First-principles data

Q: What does r²SCAN give for an O atom (bonded to 1 In and 2 Ga; 3.84 Å from the defect) at interstitial H (charge -1; as a hydroxyl; nearest metals Zn at 2.4 Å, Zn at 2.5 Å, Ga at 2.5 Å, Ga at 2.5 Å and In at 2.8 Å) in amorphous InGaZnO<sub>4</sub> (remark: such values missed their lab check; a learned potential made the glass; metals trap two of the electrons, and in HSE06 such forms are almost never as stable as charge +1)?
A: The ¹⁷O QCC (C_Q) is 4.46 MHz and the quadrupole asymmetry parameter η is 0.45.